formula, symmetry, method, heat of formation [eV atom⁻¹]
Ca2Sb2O7, P21, PBEsol, -2.11